Crystal; Space group; Case; Method; Remark; Result
rhombohedral RbPa3O8; R-3m; (0001) face; r2SCAN+rVV10; may be polar; surface energy 1.72 J/m2
Tl3AsSe3; R3m; (01-12) surface; r2SCAN+rVV10; -; surface energy 0.30 J/m2
LiSc3O4; I4/mmm; -; r2SCAN; -; "theoretical density 4.13 g/cm^3; cohesive energy 6.33 eV per atom; density of states at the Fermi energy 0.281 per eV per atom"
orthorhombic K7AsS2; Cmcm; (1 3 1) face, against: water; band alignment in DD-RSH-CAM (as a correction to r2SCAN+rVV10); -; "DD-RSH-CAM driving force for photocatalytic hydrogen evolution at pH 7 3.88 eV; DD-RSH-CAM driving force for water oxidation at pH 7 -2.84 eV; lesser of the H₂ and O₂ evolution margins in neutral water calculated with DD-RSH-CAM -2.84 eV"
rhombohedral Zr2Al4C5; R-3m; neutral Al monovacancy (V(Al)); r2SCAN; -; vacancy-induced change in total magnetic moment 0.00 μ_B
hexagonal Bi2Zr9N6; P-62m; -; r2SCAN; the magnetic order is undecided; "highest magnetic moment on any atom 0.06 μ_B; μ_0M_s 0.05 T; magnitude of the spin polarization at the Fermi level 24 %"
Ca2BiI; R-3m; -; r2SCAN+rVV10, without spin-orbit coupling, averaged at 300 K, over all directions; -; ⟨mh*⟩ 1.05 m0
orthorhombic TiTa3Ni12; Fmm2; -; r2SCAN; -; incompressibility 235 GPa